First-principles data

| Compound | Symmetry | Case | Functional | Remark | Result | experiment |
|---|---|---|---|---|---|---|
| boron nitride | P$\bar{6}$m2, #187 | free-standing 2D crystal, layer count 3 | rev-vdW-DF2 | - | electron effective mass 0.52 m0 | - |
| β-Ge3N4 | P63/m | (0001) surface, 7.8 Å film | r2SCAN+D3(BJ) | - | VBM depth below vacuum 6.19 eV | - |
| H$_{2}$CdO$_{2}$ | P$\bar{3}$m1, #164 | free-standing 2D crystal, layer count 2 | HSE06@PBE | - | theoretical direct band gap 3.664 eV | - |
| MgZn3Te4 | P63mc | - | PET-MAD-S 1.6 (machine-learned potential) | - | formation energy from the elements -0.70 eV per atom | - |
| LiBC$_{5}$ (010) surface | Amm2, #38 | thickness t = 3.8 Å | GGA-PBE | - | average DOS within approximately ±0.2 eV of the Fermi level 0.172 states/eV per atom | - |
| AlAsN2O | Cc | Cd substituting for Al, 1 in 6 | GGA-PBEsol | - | a-axis lattice constant 9.526 angstrom; lattice constant b 5.844 angstrom; unit-cell edge length c 5.090 angstrom; ⟨d⟩ from the doped site to its 4 NNs 2.140 angstrom; lattice volume change on a per-atom basis 3.017 % | - |
| SiGe3H | - | sheet, with Br for the outermost H | vdW-DF | - | E$_{vac}$ − E$_{CBM}$ 4.89 eV | - |
| Si$_{3}$Ge | P$\bar{4}$m2, #115 | - | WC | doubtful: it includes the strain energy of another functional's geometry | mixing enthalpy (reference states: Si and Ge, both in space group Fd$\bar{3}$m) 10.02 meV/atom | - |
| L10 NiPd | P4/mmm | - | MEAM (force field) | - | elastic stiffness coefficient c$_{44}$ 92.09 GPa; Voigt-Reuss-Hill Poisson ratio ν$_{VRH}$ 0.343; polycrystalline longitudinal elastic wave velocity v$_{l}$ 5.140 km s⁻¹; S-wave velocity of the polycrystalline material 2.515 km s⁻¹; Debye temperature from elastic constants 356.6 K | - |
| GaAl5P6 | C222 | - | r2SCAN+D3(BJ) | - | theoretical width of the largest electronic gap close to E$_{F}$ 1.976 eV; theoretical gap between the highest occupied and lowest unoccupied levels 1.976 eV | - |
| δ′-Ti2N | I41/amd | (001) surface, 11.0 Å film | GGA-PBE | - | average DOS within approximately ±0.2 eV of the Fermi level 0.601 states/eV per atom | - |
| Mg$_{3}$Zn$_{2}$S$_{5}$ | I4/mmm, #139 | neutral sulfur vacancy (VS) (next to 4 Mg and 2 Zn), relative to the pure elements, supercell of 50 atoms | GGA-PBE | doubtful: it includes the strain energy of another functional's geometry | ΔE$_{f}$ 3.13 eV | - |
| B1 indium nitride (110) surface | - | thickness t = 11.5 Å | GGA-PBEsol | - | surface energy σ 1.68 J/m² | - |
| GeSi$_{2}$N$_{4}$ | P2$_{1}$/m, #11 | neutral silicon interstitial (Si$_{\mathrm{i}}$), 28 atoms per supercell | HSE06@PBE | - | theoretical gap between the highest occupied and lowest unoccupied levels 1.984 eV | - |
| cubic zirconium oxysulfide (001) surface | - | thickness t = 8.6 Å | GGA-PBE | - | mean NN distance 2.172 angstrom; slab thickness between the outermost nuclei 7.054 angstrom; minimum atomic pair distance r$_{min}$ 1.910 angstrom | - |
| silver | - | (0001)-cut slab, approx. thickness 14 Å, Rh instead of the outermost Ag | PW91 | doubtful | largest on-site spin moment 0.672 μB | - |
| ZrTaAlC | P$\bar{6}$m2, #187 | - | optB88-vdW | - | average DOS within approximately ±0.4 eV of the Fermi level 0.357 states/eV per atom | - |
| MgO | Fm-3m | (001) surface, 4.2 Å film | HSE06 hybrid DFT | - | E$_{vac}$ − E$_{CBM}$ 1.69 eV | MgO (Fm-3m): electron affinity = 1 eV |
| LaIrSi$_{3}$ (100) surface | I4mm, #107 | thickness t = 6.4 Å | r2SCAN meta-GGA | - | vacuum work function 4.03 eV | - |
| B$_{3}$As$_{2}$Sb (11$\bar{2}$0) surface | P3m1, #156 | thickness t = 3.5 Å | WC | doubtful: it includes the strain energy of another functional's geometry | surface energy σ 1.10 J/m² | - |
| CaMg7Si4 | P-43m | Al substituting for Mg (site 1 of 3), 1 in 14 | GGA-PBE | - | a-axis lattice constant 6.444 angstrom; ⟨d⟩ from the doped site to its 4 NNs 2.680 angstrom; lattice volume change on a per-atom basis -1.024 % | - |
| 3R-molybdenum diselenide | R3m, #160 | free-standing 2D crystal, layer count 2 | HSE06 hybrid DFT | doubtful | VBM depth below vacuum 5.47 eV | - |
| K$_{4}$IBr$_{2}$Cl | I4/mmm, #139 | - | r2SCAN meta-GGA | - | S-wave velocity of the polycrystalline material 1.757 km s⁻¹; Debye temperature from elastic constants 182.3 K | - |
| ZnBi$_{2}$Se$_{4}$ | - | arsenic on the selenium site (AsSe) (next to 3 Zn) in a sheet, 25% As doping | GGA-PBEsol | doubtful | total magnetic moment per cell 0.153 μB; largest on-site spin moment 0.022 μB | - |
| Al$_{6}$P$_{2}$As$_{3}$Sb (010) surface | Cm, #8 | thickness t = 6.1 Å | HSE06@PBE | - | theoretical band gap 1.55 eV | - |
| Al₄TeSeS₂ | P3m1 | Cl_{S} (site 1 of 2), 1-in-8 replacement | PBE+D3(BJ) | - | energy of substitution 0.92 eV | - |
| gallium selenide | - | free-standing 2D crystal | GGA-PBEsol | - | E$_{vac}$ − E$_{CBM}$ 3.66 eV | - |
| SnGeN$_{2}$ (010) surface | Ima2, #46 | thickness t = 3.9 Å | GGA-PBEsol | - | theoretical band gap 0.89 eV | - |
| TaW$_{2}$Mo$_{2}$ (110) surface | I4/mmm, #139 | thickness t = 4.5 Å | EAM (force field) | - | surface energy σ 2.23 J/m² | - |
| TaMoGe2Si2 | - | (100) film, about 8 Å thick (on the ordered crystal's own axes), with C for the outermost Ge | SCAN | - | average DOS within approximately ±0.2 eV of the Fermi level 0.454 states/eV per atom | - |
| AuCu3-type ScIn$_{3}$ | Pm$\bar{3}$m, #221 | - | PET-MAD-S 1.6 (machine-learned potential) | - | formation energy from the elements -0.40 eV per atom | - |
| LuInAsCl | - | neutral As-on-In antisite in a sheet, 36-atom cell, from the pure elements | r2SCAN meta-GGA | doubtful: it includes the strain energy of another functional's geometry | ΔE$_{f}$ 1.81 eV | - |